GGA-PBEsol gives ordered CdS0.5Se0.5 in P63mc a ρ_calc of 5.308 g/cm³, a mean nearest-neighbor separation of 2.546 Å, a unit-cell parameter a of 4.202 Å and an average nearest-neighbor distance at the 4-coordinate Cd site of 2.575 Å. GGA-PBE gives Hf5C2N3 in R-3m (biaxially strained by -3% in the (0001) plane) an electronic density of states near the Fermi level (within about 0.2 eV) of 0.231 states/eV per atom, an E_strain of 38.59 meV/atom and a direction-averaged in-plane stress σip (positive for tension) of -17.48 GPa. GFN1-xTB (tight binding) predicts that NbMoSe3S in P3m1 (+3% biaxial strain in the (0001) plane, other dimensions held) has a total DOS at the Fermi energy of 1.242 states/eV per atom, an E_strain of 14.59 meV/atom and a direction-averaged in-plane stress σip (positive for tension) of 3.952 GPa. PET-MAD-S 1.6 (machine-learned potential) gives ZnMgAsCl in P3m1 (remark: without LO-TO splitting) an ω_max(Γ) of 325 cm^-1. r²SCAN gives VLi8O6 in R-3 (biaxially strained by +2.25% in the (0001) plane) (remark: doubtful: the average over energy may be far from the value at the Fermi level itself, and can even change the other way) an electronic density of states near the Fermi level (within about 0.4 eV) of 0.191 states/eV per atom. PBE+D3(BJ) predicts that LiSbO2 in P3m1 has a unit-cell parameter a of 3.833 Å, a unit-cell edge length c of 4.653 Å, a ρ_calc of 4.507 g/cm³, a mean nearest-neighbor separation of 2.098 Å, a minimum distance from Sb to its nearest neighbors of 1.974 Å and a d_max from Sb to its first coordination shell of 1.974 Å. GGA-PBE gives PbSnPBi in R3m (constrained to the PbSnPSb lattice) an electronic density of states near the Fermi level (within about 0.2 eV) of 0.384 states/eV per atom and an average Fermi velocity of 6.946 10⁵ m/s. r²SCAN predicts that Hf3ZrMoWN6 in R3 (+2.4% biaxial strain in the (0001) plane, other dimensions held) has an electronic density of states near the Fermi level (within about 0.4 eV) of 0.432 states/eV per atom, an E_strain of 23.36 meV/atom and a direction-averaged in-plane stress σip (positive for tension) of 12.87 GPa. GGA-PBEsol gives Hf2MgO5 in Cmcm a d_max from Hf to its first coordination shell of 2.224 Å. r²SCAN predicts that MoTiN2 in P-6m2 has an average volume per atom of 11.4 Å3/atom. GGA-PBE predicts that Ni2AlFe in P4/mmm has a calculated Eg of 0.00 eV. LDA predicts that SnLa3 in Pm-3m has a heat of formation of -0.51 eV per atom. Experimentally, unstrained TiO2 (rutile, P42/mnm) has a static permittivity of 100 (ceramic). GGA-PBEsol predicts that TiO2 in P3221 (+2.4% biaxial strain in the (11-20) plane, other dimensions held) has a static εr of 9.2. GGA-PBE predicts that GaSb2PAs2 in I-4m2 (constrained to the GaAl2PAs2 lattice) has an electronic density of states near the Fermi level (within about 0.2 eV) of 0.517 states/eV per atom. GGA-PBE predicts that ordered MgSe0.4Te0.6 in C2/m (remark: without LO-TO splitting) has an ω_max(Γ) of 221 cm^-1. AM05 gives Cr3C2N in P-62m (biaxially strained by +1.6% in the (0001) plane) (remark: doubtful) an electronic density of states near the Fermi level (within about 0.2 eV) of 0.389 states/eV per atom, an E_strain of 9.405 meV/atom and a direction-averaged in-plane stress σip (positive for tension) of 11.81 GPa. LDA gives ordered Zr0.5Ti0.5N in P4/mmm an average volume per atom of 10.6 Å3/atom. MACE-MPA-0 (machine-learned potential) predicts that CrMo3N4 in P-3m1 (+0.8% [1-100] uniaxial strain) has an E_strain of 0.902 meV/atom and a σ_uniaxial (tensile > 0) of 3.742 GPa. HSE06@PBE gives a 2D sheet of PtSnS4 (biaxial strain ε∥ = -1%) a calculated direct band gap of 2.565 eV. GGA-PBE predicts that ordered In0.25Al0.75P0.25As0.75 in R3m has a heat of formation of -0.42 eV per atom. GGA-PBEsol predicts that Hf3TiN4 in P21/m (+2.4% biaxial strain in the (100) plane) has a d_max from Ti to its first coordination shell of 2.322 Å and an εzz (z normal to the (100) plane) of -1.554 %. GGA-PBE gives RhW in Pm-3m an electronic density of states near the Fermi level (within about 0.2 eV) of 1.734 states/eV per atom and an average Fermi velocity of 3.889 10⁵ m/s. GGA-PBE gives PdFeCo in I4mm (on the lattice of MnFeCo) a mean nearest-neighbor separation of 2.407 Å and an average nearest-neighbor distance at the 12-coordinate Pd site of 2.520 Å. rev-vdW-DF2 gives strontium aluminum tantalate in P4/mmm (biaxially strained by +1.5% in the (110) plane) a calculated direct band gap of 1.703 eV.